Simulation summary

## Al(Me-amd)I adsorbed on Al-terminated Ni2Al3(10-11), Me-amd: N,N'-dimethylacetamidinate
rev-vdW-DF2 results
nearest-neighbour distance from adsorbate Al to surface Al: 2.52 angstrom
d_min(N–Al), adsorbate N to surface Al: 2.00 angstrom
d_min(C–Al), adsorbate C to surface Al: 2.05 angstrom
d(Al–N) in the adsorbate: 1.95 angstrom
d_max(C-N) within the adsorbate: 1.55 angstrom
d(Al–C) in the adsorbate: 2.50 angstrom

## Al(CH3)2Cp adsorbed on Al-terminated NiAl(100)
rev-vdW-DF2 results
remark: an adsorbate's ring lies on the surface, and has nearly left its metal
nearest-neighbour distance from adsorbate Al to surface Al: 2.68 angstrom
d_min(C–Al), adsorbate C to surface Al: 2.03 angstrom
d_max(Al-C) within the adsorbate: 2.35 angstrom
longest C–C bond in the adsorbed species: 1.57 angstrom

## AlH(CH3)/Al-terminated Al3Ta(110) with an I precoverage of 5.7 nm⁻², 1.4 nm² cell
rev-vdW-DF2 results
remark: the layer rearranges into a higher form than its reference, and a lower one may exist; an adsorbed state may be short-lived
nearest-neighbour distance from adsorbate Al to surface Al: 2.74 angstrom
d_min(Al–Ta), adsorbate Al to surface Ta: 2.90 angstrom
d_min(H–Ta), adsorbate H to surface Ta: 1.85 angstrom
d_min(H–Al), adsorbate H to surface Al: 1.99 angstrom
d(Al–C) in the adsorbate: 1.99 angstrom
d_max(C-H) within the adsorbate: 1.11 angstrom

## AlI* on Al/Cu-terminated η2-CuAl(001), Miller indices in the b < c < a setting
rev-vdW-DF2 results
nearest-neighbour distance from adsorbate Al to surface Al: 2.57 angstrom
d_min(Al–Cu), adsorbate Al to surface Cu: 2.81 angstrom
d_min(I–Al), adsorbate I to surface Al: 2.81 angstrom
d(Al–I) in the adsorbate: 2.74 angstrom